formula, symmetry, system, theory, remark, result
gaseous Nb(O)HEt2, -, name: diethylhydridooxoniobium, binary-encounter-Bethe (BEB) theory on Hartree-Fock orbitals with an ωB97M-V threshold, not checked against measurements, "electron-impact ionization rate constant (Maxwellian EEDF, Te = 2 eV) 4.3e-16 m³/s; electron-impact ionization rate constant (Maxwellian EEDF, Te = 3 eV) 3.3e-15 m³/s; electron-impact ionization rate constant (Maxwellian EEDF, Te = 5 eV) 2.2e-14 m³/s; electron-impact ionization rate constant (Maxwellian EEDF, Te = 10 eV) 1.1e-13 m³/s"
Br-terminated Si(111) (one Br per surface Si atom), -, "etch step (*Si)3SiBr + H2O(g) → (*Si)3Si(OH) + HBr(g) (H2O replacing Br), 1.15 nm² slab model", RPBE//r²SCAN+rVV10, r2SCAN+rVV10 missed its lab check on barriers; a higher saddle may lie on the way, intrinsic activation barrier (referenced to the adsorbed reactants) 2.07 eV; transition state energy ETS referenced to the free reactants 2.10 eV; transition-state energy relative to the adsorbed products 2.21 eV
monoclinic HfO2, P21/c, "Lu on Hf's site next to interstitial Li, charge 0, atom: O with 1 Li at 1.81 Å, 2 Hf at 2.05 to 2.12 Å and 1 Lu at 2.21 Å, 1.8 Å from the defect", PBEsol ΔSCF on r²SCAN geometries, such values missed their lab check, O 1s core-level shift relative to the same site in the perfect crystal -0.03 eV; ΔEB(O 1s) relative to the perfect-crystal O site average -0.27 eV
Aurivillius-phase SrBi2Ta2O9, Cmc2_1, Cr atom occupying a Ta lattice site (Cr_Ta), HSE, a charge may not be stable; this method missed its lab check on levels, "PL FWHM (300 K, electron capture, initial charge -1) 0.79 eV"
wurtzite AlN, P63mc, "Pt on Al's site, net spin 2 μB at charge +1 and 3 μB at charge 0", DD-r²SCAN, such values missed their lab check, "PL FWHM (0 K, electron capture, initial charge +1) 0.48 eV; photoluminescence linewidth at 0 K for recombination of a valence-band hole with the defect in charge state 0 0.43 eV"
4H-SiC, P6_3mc, "Li atom occupying a C lattice site (Li_C), polytype 4H, site C(k), defect charge +1, Li off-site after relaxation, similar to interstitial + adjacent vacancy, free-carrier scattering excluded, 1E20 defects/cm3", r²SCAN + T-matrix and Boltzmann transport, this method missed its lab check on dopants that give free carriers; the defect's scattering is probably a little low, "avg. phonon-defect scattering rate (ΔIFC only, f = 2 THz) 1.5 ns⁻¹; avg. phonon-defect scattering rate (ΔIFC only, f = 3 THz) 12 ns⁻¹; avg. phonon-defect scattering rate (ΔIFC only, f = 4 THz) 81 ns⁻¹; avg. phonon-defect scattering rate (ΔIFC only, f = 6 THz) 260 ns⁻¹; avg. phonon-defect scattering rate (ΔIFC only, f = 8 THz) 170 ns⁻¹; avg. phonon-defect scattering rate (ΔIFC only, f = 12 THz) 170 ns⁻¹"
amorphous In-Ga-Zn-O (In:Ga:Zn = 2:1:3), -, "Zn atom (bonded to 4 O; 3.72 Å from the defect) at interstitial H (charge +1; as a hydroxyl; nearest metals Zn at 2.2 Å, Zn at 2.4 Å, Zn at 2.4 Å, Zn at 2.5 Å and Zn at 3.2 Å)", HSE06 on r²SCAN geometries, such values missed their lab check; a learned potential made the glass; includes a lasting rearrangement of the glass, ⁶⁷Zn NMR quadrupolar coupling parameter C_Q 22.6 MHz
monoclinic ZrO2, P2_1/c, "La atom occupying a Zr lattice site complexed with a Si atom occupying a Zr lattice site (La_Zr–Si_Zr), charge 0, spin 1/2, about C1 symmetry, nucleus: O with 1 O at 2.13 Å and 3 Zr at 2.19 to 2.27 Å, with the most spin", r²SCAN on HSE06 geometries, "a lower, rearranged state exists; in a test radical the isotropic part was over 25% off the all-electron value", isotropic ¹⁷O hyperfine constant A_iso -102 MHz; uniaxial hyperfine constant b of the oxygen-17 nucleus (A∥ = a + 2b) -105 MHz
gaseous ZrCpMe2, -, name: (cyclopentadienyl)dimethylzirconium, binary-encounter-Bethe (BEB) theory on G0W0 levels//ωB97X-D3(BJ), not checked against measurements, total cross section for ionization by electron impact at 8 eV 0.392 Å²; total cross section for ionization by electron impact at 10 eV 1.33 Å²; total cross section for ionization by electron impact at 12 eV 2.98 Å²; total cross section for ionization by electron impact at 15 eV 6.05 Å²; total cross section for ionization by electron impact at 20 eV 11.5 Å²; total cross section for ionization by electron impact at 30 eV 18.8 Å²
the product complex of the gas-phase ligand exchange Ta(CH3)2Cl3 + Al(CH3)3 → Ta(CH3)3Cl2 + Al(CH3)2Cl, -, singlet, PW6B95-D3(BJ)//ωB97X-D3(BJ), not checked against measurements, enthalpy relative to the separated reactants at 298 K -73.7 kJ mol⁻¹
CH3CH2I* dissociation into CH3CHI* + H* on the Rh(111) surface at an acac coverage of 1.9 nm⁻², -, "1.57 nm² cell, acac: acetylacetonate", harmonic transition-state theory on optB88-vdW//rev-vdW-DF2, the same calculation in rev-vdW-DF2 missed its lab check on clean surfaces' barriers; any barrier to entering the layer is left out, "log₁₀ of the reaction probability per gas-surface collision at 300 °C, without blocking by the layer -1.2"
amorphous In-Zn oxide (In:Zn = 2:1), -, "O atom (bonded to 2 In and 2 Zn; 2.06 Å from the defect) at interstitial H (charge -1; as a hydroxyl; nearest metals In at 2.4 Å, In at 2.6 Å, Zn at 2.7 Å, Zn at 2.7 Å and In at 2.8 Å)", HSE06 on r²SCAN geometries, "such values missed their lab check; a learned potential made the glass; it may ionize in a larger cell; metals trap two of the electrons, and in HSE06 such forms are almost never as stable as charge +1", ¹⁷O QCC (C_Q) 2.50 MHz
reaction 2 NiCp(NO)(g) + 15/2 Al(CH3)2Cl(g) → Ni2Al3(s) + 2 AlCp(g) + 5/2 AlCl3(g) + 2 CO(g) + 3 H2(g) + N2(g) + 13 CH3(g), -, -, CCSD(T) with measured sublimation enthalpies and rev-vdW-DF2's formation energy of the solid, -, ΔrH(298 K) 19.46 eV
NbC, Fm-3m, "vacancy-mediated Cd diffusion, substitutional on the C site, paired with V_C", PBEsol on r²SCAN geometries, not checked against measurements; the ideal crystal is unstable in this method; activation energies built on it missed their lab check, "3D migration barrier 3.00 eV; maximum saddle-point energy of the dopant-moving jumps, with the lowest dopant–vacancy pair as zero 2.83 eV"
Zn(C2H5)2 adsorbed on Mo(110) precovered with 2.3 acac per nm², -, "1.75 nm² cell, acac: acetylacetonate", rev-vdW-DF2, this method missed its lab check on clean surfaces; it may split as it lands; the layer has a lower arrangement that the search missed, energy of adsorption (negative = exothermic) -1.17 eV
Si2Cl6* dissociation to SiCl2SiCl3* + Cl* on the (112) face of Si-terminated tetragonal MoSi2 carrying 1.8 C6H6 per nm², -, lateral cell area: 1.65 nm², optB88-vdW//rev-vdW-DF2, the same calculation in rev-vdW-DF2 missed its lab check on clean surfaces' barriers; the clean surface's cell may differ in width; the clean surface's value is doubtful; it binds differently on the clean surface, "TS energy shift, covered minus clean surface, gas-referenced 0.10 eV"
HfZrO4, Pc, "N on O's site next to Ti on Hf's site, polar orthorhombic phase, Hf and Zr in alternate (001) planes, charge +1, on the O site with 2 Hf at 2.04 to 2.14 Å and 1 Zr at 2.17 Å, atom: Ti with 6 O at 1.92 to 2.18 Å and 1 N at 2.09 Å, part of the defect", r²SCAN, -, net Bader charge on Ti in the ground state 2.25 e
gas-phase dissociative electron attachment e⁻ + NiF(iPr-amd) → Ni(iPr-amd) + F⁻, -, "iPr-amd: N,N'-diisopropylacetamidinato", r²SCAN-D4//ωB97X-D3(BJ), not checked against measurements, "Eth (thermochemical, 0 K) 2.01 eV"
"SiO2 (amorphous, 4.1 surface F per nm²)", -, "O atom (bonded to O and Si of the surface) of adsorbed atomic O, coverage = 0.69/nm2", r²SCAN ΔSCF on r²SCAN+rVV10 geometries, "its lab check passed, but had no case like this; one small patch, and a learned potential made the glass; the surface is metastable, as it has a lower form; a bond of the surface opens", "O 1s core-level shift excluding final-state screening, relative to the same line of the substrate 1.28 eV"
lone rhenium atom on a free-standing one-layer 1H-MoS2 membrane with a small pore of two neighbouring missing S columns, -, -, rev-vdW-DF2 on r²SCAN+rVV10 geometries, "the same calculation in r2SCAN+rVV10 missed its lab check; at its deepest site the atom has taken the place of one Mo, which it pushed off", "binding strength at the deepest site, measured from the isolated atom (positive if bound) 6.01 eV; ΔE_min (ref. adatom on pristine sheet) -4.14 eV"
Mg_Zr defect 1.1 Å beneath the Si-terminated (021) surface of ZrSi2, -, "c shortest, b longest axis (c < a < b)", rev-vdW-DF2, -, height of Mg relative to the top atomic plane of the clean surface -0.59 Å; off-site relaxation distance of magnesium 0.51 Å; Mg–Si nearest-neighbour distance 2.63 Å; QTAIM charge of Mg 1.49 e; greatest distance moved by a host atom 0.10 Å
SrF2 surface with (111) orientation, -, "reaction SrI* + F* + SiI4(g) → SrI2* + SiFI3(g) at a top Sr atom (originally bonded to 7 F), A = 1.29 nm² per surface cell", ωB97M-V//r²SCAN+rVV10, not checked against measurements; a state may be metastable, energy of reaction for ligand uptake -0.67 eV
bare Ru(0001), -, "band of the skeletal bend at CH bonded to two C and Ru (mixed with the bend of CH bonded to two C and Ru; the highest in wavenumber of 4 such; 2 modes per cell) at the reacting site after the step RuCp2 → C10H9Ru* + H* (RuCp2 dissociates at a C-H bond of a ring), 1.0 nm² cell", GGA-PBEsol, not checked against measurements; the product may have lower forms, IR intensity per cell from the dynamic dipole normal to the surface 0.0 km/mol
amorphous In-Ga-Zn-O (In:Ga:Zn = 1:3:2), -, "12 O atoms (those within 4 Å of the defect) at an O vacancy (charge +2; the missing O was bonded to 3 Ga and 1 Zn; nearest metals Ga at 2.1 Å, Ga at 2.3 Å, Ga at 2.3 Å, Zn at 2.4 Å and Ga at 3.0 Å)", r²SCAN, "not checked against measurements; a learned potential made the glass; without the cell's charged background, about 0.2 eV higher per unit of positive charge", site-averaged initial-state O 1s CLBE shift relative to the same sites without the defect 0.44 eV
H transfer from adsorbed CH3CHCH to the Ni/Si-terminated NiSi(010) surface (unit cell with b < a < c) to give CH2CHCH* and H*, -, -, optB88-vdW//rev-vdW-DF2, the same calculation in rev-vdW-DF2 missed its lab check, activation barrier relative to the adsorbed reactant 0.96 eV
adsorbed Si2H6 on Si-terminated NiSi2(111) carrying 8.7 pre-adsorbed Cl per nm², -, lateral cell area: 1.15 nm², RPBE//rev-vdW-DF2, the same calculation in rev-vdW-DF2 missed its lab check on clean surfaces; the surface itself rearranges, energy of adsorption (negative = exothermic) 0.15 eV; adsorption energy penalty vs. the clean surface (positive = weaker binding) -0.05 eV
amorphous In-Ga-Zn-O (In:Ga:Zn = 3:2:1), -, "O atom (bonded to 2 In and 1 Ga; 2.79 Å from the defect) at interstitial H (charge -1; as H on metal; nearest metals In at 1.8 Å, In at 1.9 Å, Zn at 3.0 Å, In at 3.2 Å and Ga at 3.2 Å)", LAK on r²SCAN geometries, such values missed their lab check; a learned potential made the glass; usually not the lowest form at this charge; includes a lasting rearrangement of the glass, ¹⁷O QCC (C_Q) 4.40 MHz
C2H4 on fluorinated TiO2(101) (anatase) carrying 5.2 terminal F and 5.2 bridging F per square nanometre, -, associative (non-dissociative) adsorption at 0.86 nm⁻², r²SCAN+rVV10, -, net atoms-in-molecules (Bader) charge on the adsorbate 0.03 e; vacuum level shift ΔE_vac due to adsorption -0.03 eV
"Si2H6* → 2 SiH3* on Cl-precovered, Si-terminated TaSi2(10-12) (9.2 Cl nm⁻²)", -, lateral cell area: 1.53 nm², rev-vdW-DF2, "this method missed its lab check on clean surfaces' barriers; the surface itself rearranges; the layer rearranges into a higher form than its reference, and a lower one may exist; the layer has a lower arrangement that the search missed; counts from the reactant's rearranged layer; the top may be too high, as its layer is in a higher form than the reactant's; may include a further rebuilding of the surface; the layer is metastable; only an estimate, as no saddle converged", activation barrier for the back reaction starting from separately adsorbed products 1.48 eV
amorphous In-Ga-Zn-O (In:Ga:Zn = 1:3:6), -, "O atom (neighbours Ga at 1.94 Å (which has 4 O), Zn at 1.96 Å (4 O), Zn at 1.97 Å (4 O), Zn at 2.01 Å (3 O); 2.57 Å from the defect) at an O vacancy (charge +2; the missing O was bonded to 4 Zn; nearest metals Zn at 2.4 Å, Zn at 2.8 Å, Zn at 3.0 Å, Zn at 3.1 Å and Ga at 3.6 Å), broadened by 1 eV, energy scale aligned to the experimental peak of ZnO", r²SCAN with half a core hole, such values missed their lab check; a learned potential made the glass; includes a lasting rearrangement of the glass, "O K-edge XANES onset energy at σ = 0.25 Mb 532.40 eV; O K-edge XAS intensity-weighted average energy (IWAE, 528–548 eV) 539.03 eV; oxygen K-edge absorption peak energy (1st of 3 peaks) 534.1 eV; O K-edge XAS peak position (peak 2 of 3) 537.6 eV; energy of the 3rd of 3 peaks in the O K-edge XAS spectrum 544.0 eV"
Ti2CN, I4_1/amd, "Fe atom occupying a C lattice site (Fe_C), ordered phase of the alloy", r²SCAN, -, partial charge on iron from Bader analysis -1.20 e; atomic magnetic moment of iron 0 Bohr magnetons; V_rel 7.4 Å³; nearest Fe–Ti separation 2.22 Å
"Ti→Mn substitution at the coincident-site-lattice interface of C54 TiSi2(001) and TaN(0001) (WC type, Ta-terminated)", -, "solute coverage of one atom per 1.38 nm², surface unit cells matched 7:19, relative rotation 4.2°, -1.2% and -1.8% strain on TaN, a < b < c setting", GGA-PBEsol, "not checked against measurements; an idealized interface, with no sites tried inside the TaN", "E_seg at the most stable segregation site, relative to a substitutional site in bulk TiSi2 (negative if bound) -0.64 eV"